| Formula | Symmetry | Theory | Remark | Heat of formation [eV/atom] |
|---|---|---|---|---|
| Pt4AgZn5 | P4/mmm | r²SCAN | - | -0.51 |
| Zr3Ba2O8 | C2/m | GGA-PBEsol | - | -3.34 |
| YNbSe4 | C2/c | GGA-PBEsol | - | -1.11 |
| Al3PAs2 | Cmc21 | r²SCAN | - | -0.66 |
| GaV5Ge2 | I4/mcm | SOGGA | doubtful: it includes the strain energy of another functional's geometry | -0.43 |
| Mg3Zn3B2N6 | I4mm | LDA | doubtful: it includes the strain energy of another functional's geometry | -0.64 |
| Mg2Hg2Pb3GeAs8 | C2 | GGA-PBEsol | - | 0.01 |
| Ga2Te5 | C2/m | r²SCAN+rVV10 | doubtful: it includes the strain energy of another functional's geometry | -0.28 |